Q: What does r²SCAN give for the (F_O + In_Sn) complex in tetragonal SnO (charge 0) (remark: such values missed their lab check, which had only other elements)?
A: The mean initial-state Sn 3d binding energy shift of 2 atoms at 2.9 Å from the defect centre, relative to the pristine crystal is 0.14 eV, the Sn 3d binding energy shift relative to defect-free bulk in the initial-state approximation (single atom 3.0 Å from the defect centre) is 0.23 eV, the mean initial-state Sn 3d binding energy shift of 4 atoms at 3.8 Å from the defect centre, relative to the pristine crystal is -0.05 eV, the mean initial-state Sn 3d binding energy shift of 2 atoms at 4.6 Å from the defect centre, relative to the pristine crystal is -0.01 eV and the Sn 3d binding energy shift relative to defect-free bulk in the initial-state approximation (single atom 4.7 Å from the defect centre) is -0.08 eV.